DFT results

Q: What does HSE06-D3(BJ)//r2SCAN+rVV10 give for the etch step (*CH2)SiF2(CH3) + HF(g) + NH3(g) → *CH3 + NH3(g) + SiF3(CH3)(g) (HF breaking the last Si-C back bond, with NH3 as the proton's relay) on hydroxylated (101) face of α-cristobalite (SiO2) bearing 4.9 Q³ silanols per nm² (simulation box with 1.63 nm² in-plane area) (remark: not checked against measurements; a proton is already shared or passed in the adsorbed state)?
A: The co-adsorption energy of both molecules before reaction (negative if bound) is -1.66 eV.